DFT results

Formula; Symmetry; Theory; Remark; Result
AlV3O6; R3; MACE-MPA-0 (machine-learned potential); not the ground state; frequency of the lowest Γ-point optical mode (negative values denote imaginary frequencies) 161.3 cm^-1
ordered Mg0.5Cd0.5Cu; Fm-3m; MACE-MPA-0 (machine-learned potential); -; formation energy 0.0 eV atom⁻¹